Calculated properties

| Formula | Space group | System | Method | Remark | Result |
|---|---|---|---|---|---|
| Cu2HgGeS2Se2 | Fmm2 | (110) surface, 5.6 Å film | HSE | - | electron affinity (EA) 4.44 eV |
| Sc2AsS | R-3m | (11-20) surface, 5.6 Å film | GGA-PBEsol | - | work function φ 3.74 eV |
| tetragonal YbRu2Ge2 | I4/mmm | neutral antisite Ge on the Ru sublattice, 25-site supercell, all Δμ = 0 relative to the elemental phases | AM05 | doubtful: it includes the strain energy of another functional's geometry | formation energy 1.36 eV |
| monoclinic Ti2Se | C2/m | (100) slab, 13.7 Å slab | r²SCAN+SOC | doubtful: it includes the strain energy of another functional's geometry | E_surf 1.01 J m⁻² |
| orthorhombic BaNiO2 | Cmcm | Ir substitutional on Ni, substitution level 1/8 | vdW-DF-cx | - | net spin magnetic moment per cell 0.962 μ_B; largest local magnetic moment (spin contribution) 0.358 μ_B |
| Ti2ZnN MAX phase | - | - | PBEsol+DMFT | - | maximum PM-phase persistent d-shell moment 0.090 μ_B; largest instantaneous d-shell moment m_inst 1.574 μ_B |
| trigonal Cd4Se3Te | P3m1 | - | LDA | - | calculated E_LUMO − E_HOMO 0.000 eV |
| orthorhombic Mg2Y3Au3In | Amm2 | - | r²SCAN | - | calculated bandgap 0.00 eV |
| L12 TiAl3 | - | In substitutional on Al, substitution level 1/24 | HSE | - | electronic density of states near the Fermi level (within about 0.4 eV) 0.445 states/eV per atom |
| orthorhombic TbSeO3Cl | Pnma | - | GGA-PBEsol | - | volume per atom 18.4 Å^3/atom |
| MgTe | P42/mnm | (100) surface, 3.9 Å film | HSE | - | E_surf 0.24 J m⁻² |
| monoclinic ZrW2MoS8 | Cm | neutral Li interstitial defect, 24-site supercell, all Δμ = 0 relative to the elemental phases | PET-OMAD-S (machine-learned potential) | doubtful: it includes the strain energy of another functional's geometry | formation energy -2.19 eV |
| Zr2FePd9 | P4/mmm | Ta substituting for Zr, 1 in 4 | r²SCAN | - | electronic density of states near the Fermi level (within about 0.4 eV) 0.298 states/eV per atom; spin polarisation in the vicinity of the Fermi level -33.55 %; net spin magnetic moment per cell 8.897 μ_B; largest local magnetic moment (spin contribution) 3.671 μ_B |
| orthorhombic Zr2AuC | Cmcm | (100) slab, 4.9 Å slab | r²SCAN | - | electronic density of states near the Fermi level (within about 0.2 eV) 0.651 states/eV per atom |
| tetragonal LaIrGa3 | I4mm | (100) slab, 4.3 Å slab | PET-OMat-S (machine-learned potential) | - | E_surf 0.96 J m⁻² |
| tetragonal LaRhNiGa2 | P4/nmm | (100) slab, 4.3 Å slab | HSE | - | calculated bandgap 0.00 eV |